Calculated properties

CoB (space group Cmcm); r²SCAN; shear modulus G: 163 GPa; modulus of elasticity: 414 GPa
CdPo (space group Pnnm, No. 58); PBEsol; shear modulus G: 10 GPa; modulus of elasticity: 26 GPa
Ba2MnO3 (space group C2/c, No. 15); r2SCAN+U; shear modulus G: 36 GPa; modulus of elasticity: 93 GPa
Ni6O7 (space group P-1, No. 2); r2SCAN+U; shear modulus G: 85 GPa; modulus of elasticity: 220 GPa
Ni3Pd5Se2 (space group P1, No. 1); r²SCAN; shear modulus G: 27 GPa; modulus of elasticity: 77 GPa
Li4NbO5 (space group P-1, No. 2); r²SCAN; shear modulus G: 49 GPa; modulus of elasticity: 122 GPa
LaMn3Au2 (space group P6/mmm); r²SCAN; shear modulus G: 36 GPa; modulus of elasticity: 96 GPa
Co4NiPt3 (space group I4/mmm, No. 139); r²SCAN; shear modulus G: 96 GPa; modulus of elasticity: 253 GPa
γ′-Ni3Al; r²SCAN; shear modulus G: 102 GPa; modulus of elasticity: 261 GPa; vs measured: shear modulus = 77 GPa (γ', polycrystalline average), Young's modulus = 200 GPa
LiTcO4 (space group Cmcm, No. 63); r²SCAN; shear modulus G: 22 GPa; modulus of elasticity: 52 GPa
Ca2Zr4MnZnAs7 (space group R3m); r²SCAN; shear modulus G: 54 GPa; modulus of elasticity: 133 GPa
Fe3Ga5O12 (space group P2_1, No. 4); r²SCAN; shear modulus G: 74 GPa; modulus of elasticity: 198 GPa
Ti4Cr2AlC5 (space group P6_3/mmc, No. 194); PBEsol; shear modulus G: 163 GPa; modulus of elasticity: 393 GPa
Ta2Cr4SiC4P (space group Pmma, No. 51); r²SCAN; shear modulus G: 113 GPa; modulus of elasticity: 281 GPa
TiCo6Ga (space group Fm-3m, No. 225); PBEsol; shear modulus G: 71 GPa; modulus of elasticity: 192 GPa
CoSbTe (space group Pmn21); r²SCAN; shear modulus G: 72 GPa; modulus of elasticity: 174 GPa
Na3BP2O8 (space group C2/c, No. 15); r²SCAN; shear modulus G: 31 GPa; modulus of elasticity: 80 GPa
BaMg2Sb2 (space group P-3m1); r2SCAN+rVV10; shear modulus G: 28 GPa; modulus of elasticity: 68 GPa
Cr4TcMn5H10 (space group P4/m); r²SCAN; shear modulus G: 79 GPa; modulus of elasticity: 191 GPa
TiRuO4 (space group Pmn2_1, No. 31); r2SCAN+U; shear modulus G: 110 GPa; modulus of elasticity: 288 GPa
BeSiO3 (space group R-3, No. 148); r²SCAN; shear modulus G: 61 GPa; modulus of elasticity: 156 GPa
MgHfCu4 (space group F-43m); r²SCAN; shear modulus G: 66 GPa; modulus of elasticity: 170 GPa
Ti11B18C2 (space group Immm, No. 71); r²SCAN; shear modulus G: 252.6 GPa; modulus of elasticity: 574 GPa
Ca2MnNbO6 (space group P1); r²SCAN; shear modulus G: 70 GPa; modulus of elasticity: 185 GPa
Na5Cd4ReO10 (space group C2/m, No. 12); r2SCAN+rVV10; shear modulus G: 44 GPa; modulus of elasticity: 112 GPa
Ba2Sn (space group Fm-3m, No. 225); r²SCAN; shear modulus G: 11 GPa; modulus of elasticity: 27 GPa
ordered Mg0.5Zn0.5S (space group I-42d, No. 122); r2SCAN+rVV10; shear modulus G: 26 GPa; modulus of elasticity: 70 GPa
L12 Mn3Ir (space group Pm-3m); r²SCAN; shear modulus G: 94 GPa; modulus of elasticity: 231 GPa
Zr8CrCo15 (space group R-3m, No. 166); r²SCAN; shear modulus G: 74 GPa; modulus of elasticity: 191 GPa
LiFeAsO4 (space group C222_1, No. 20); r2SCAN+U; shear modulus G: 17 GPa; modulus of elasticity: 46 GPa
TiNbMn4 (space group P6_3mc, No. 186); r²SCAN; shear modulus G: 99 GPa; modulus of elasticity: 213 GPa
SrC2-II (space group C2/c); r²SCAN; shear modulus G: 16 GPa; modulus of elasticity: 43 GPa